Simulation summary

Compound, Symmetry, Theory, Remark, Result
Mo2WN, P63/mmc, DFT (PBEsol), without LO-TO splitting, highest Γ-point phonon frequency 629 cm^-1
CdK2, P6/mmm, DFT (r2SCAN), -, V/N 43 Å³/atom